First-principles data

* trigonal CoCu$_{2}$ (P$\bar{3}$m1), under biaxial strain of -1.5% in the (0001) plane: LDA near-Fermi-level density of states (DOS, window half-width ≈ 0.2 eV) 0.815 states/eV per atom, ⟨v$_{F}$⟩ 3.724 10⁵ m/s, DOS spin polarization near E$_{F}$ -49.82 %, max. atomic spin moment m$_{s}$ 1.372 μ_B, MCA energy (positive for easy-axis anisotropy) 0.017 meV/atom, uniaxial magnetocrystalline anisotropy constant K$_{u}$ (positive for easy axis) 0.255 MJ/m³